Calculated properties

- Pt2CdCu (P4mm): r2SCAN-L ΔEf -0.12 eV atom⁻¹
- tetragonal RhPtMo2 (#123): HSE (remark: doubtful: it includes the strain energy of another functional's geometry) ΔEf -0.28 eV atom⁻¹
- VCr2 (I4/mmm): LDA ΔEf -0.11 eV atom⁻¹
- tetragonal CuSrAsF (#129): PET-MAD-S 1.6 (machine-learned potential) ΔEf -1.97 eV atom⁻¹